Computed values

TiSiN2O (Cc, No. 9), neutral Si on the Ti site, 40-atom host supercell, chemical potentials taken from the elemental phases by r2SCAN -> formation energy 0.74 eV